low-density a-InGaZnO$_{4}$ model with ρ = 5.24 g·cm⁻³, O atom (bonded to 2 In, 1 Ga and 1 Zn; to 1 In, 1 Ga and 1 Zn without the defect; 2.72 Å from the defect) at an O vacancy (charge +2; the missing O was bonded to 1 In and 2 Zn; nearest metals Zn at 2.2 Å, In at 2.4 Å, Zn at 3.0 Å, Ga at 3.1 Å and Ga at 3.2 Å)
functional: r2SCAN meta-GGA
remark: such values missed their lab check; a learned potential made the glass
electric quadrupole coupling constant C_Q of the O-17 nucleus: 2.99 MHz
EFG asymmetry parameter η: 0.66